Formula & Symmetry & Case & Theory & Result \\
\hline
BaSrZnCd3Al2Si2 & P1 & - & PBEsol & ΔH_f -0.28 eV per atom \\
Pt2B & P63/mmc & - & PBEsol & V/N 12.5 Å³ per atom \\
NiAg5 & Cmmm & (001) biaxial strain, ε = -0.75% & r2SCAN+SOC & density of states within about 0.2 eV of the Fermi energy 0.366 states/eV per atom \\
TiGeO4 & I-4m2 & (110) biaxial strain, ε = -2.4% & SevenNet-l3i5 (machine-learned potential) & strain energy 9.598 meV/atom; mean in-plane stress σ_∥ (positive = tensile) -5.722 GPa \\
ZrIrZnIn & F-43m & -1% uniaxial strain parallel to [110] & optB88-vdW & V/N 17.9 Å³ per atom \\
V2Co & I4/mcm & - & LAK & V/N 12.9 Å³ per atom \\
Pd2RhIn3 & P-3m1 & - & r2SCAN+rVV10 & density of states within about 0.2 eV of the Fermi energy 0.437 states/eV per atom \\
Sc2ZrIn & P4/mmm & (001) biaxial strain, ε = -1% & PBEsol & V/N 22.2 Å³ per atom \\